Computed values

[PBE+D3] In2GaAlN4 in P3m1, neutral point defect In_Ga (site 2 of 2), pure-element reservoirs, 48-atom supercell (remark: doubtful: it includes the strain energy of another functional's geometry): ΔE_f = 1.1 eV
[PBE] ScAlN2 in P3m1, neutral Sc vacancy (site 4 of 4), 48-atom cell, from the pure elements: ΔE_f = 9.5 eV
[PBE] Ge2SiN4 in R3m, neutral point defect Va_Ge (6-fold site), pure-element reservoirs, 28-atom supercell: ΔE_f = 6.7 eV
[r2SCAN] ScAgO2 in P63/mmc, neutral Ag-on-Sc antisite, 32-atom cell, from the pure elements (remark: doubtful: it includes the strain energy of another functional's geometry): ΔE_f = 10.1 eV
[PBEsol] ZrTa5C6 in P-3m1, neutral point defect C_i, pure-element reservoirs, 36-atom supercell (remark: doubtful: it includes the strain energy of another functional's geometry): ΔE_f = 4.1 eV
[PBEsol] CsGeI3 in R3m, neutral Cs vacancy, 45-atom cell, from the pure elements: ΔE_f = 3.6 eV
[PET-OMat-S (machine-learned potential)] GaAl5As6 in Cm, neutral point defect Ga_Al (site 2 of 5), pure-element reservoirs, 36-atom supercell: ΔE_f = 0.3 eV
[PBEsol] alpha-CsCl in Pm-3m, neutral O interstitial, 32-atom cell, Cs-rich: ΔE_f = 1.0 eV
[r2SCAN] orthorhombic lithium magnesium nitride, neutral point defect Va_Li, pure-element reservoirs, 24-atom supercell (remark: doubtful: it includes the strain energy of another functional's geometry): ΔE_f = 2.2 eV
[PET-OMat-S (machine-learned potential)] Y2Sc3InN6 in Cm, neutral point defect In_Y (site 1 of 2), pure-element reservoirs, 24-atom supercell: ΔE_f = 4.1 eV
[PET-MAD-S 1.6 (machine-learned potential)] KMo2AgC2 in P-6m2, neutral point defect Va_Mo, pure-element reservoirs, 24-atom supercell: ΔE_f = 2.2 eV
[PBEsol] Mn2PtNi5 in P4/mmm, neutral point defect Va_Ni (next to 4 Mn and 8 Ni), pure-element reservoirs, 32-atom supercell: ΔE_f = 2.1 eV
[r²SCAN+D4] CdZn2O3 in Cmc21, neutral point defect Cd_i, pure-element reservoirs, 24-atom supercell (remark: doubtful: it includes the strain energy of another functional's geometry): ΔE_f = 3.2 eV
[PBE] MgZn2S2Se in P3m1, neutral point defect Va_S (next to 4 Zn), pure-element reservoirs, 24-atom supercell (remark: doubtful: it includes the strain energy of another functional's geometry): ΔE_f = 3.4 eV
[SevenNet-0 (machine-learned potential)] Ge5Si in P3m1, neutral point defect Va_Si, Ge-rich environment, 24 atoms per supercell: ΔE_f = 1.0 eV
[PBEsol] Zr3GeO8 in I-42m, neutral point defect Va_O (4-fold site), pure-element reservoirs, 24-atom supercell: ΔE_f = 4.0 eV